Simulation summary

crystal	space group	case	method	surface formation energy [J m-2]
CaPbSe2	P4/mmm	(001) surface	r2SCAN+rVV10	0.45
Al₅Co₂Ta	I4/mmm	(101) slab, spin-unpolarized	r²SCAN	2.33
ScRbO₂	P6₃/mmc	(213̄0) slab	r²SCAN	0.73
GaPtHf	P6̄2c	(112̄2) slab	r²SCAN	1.77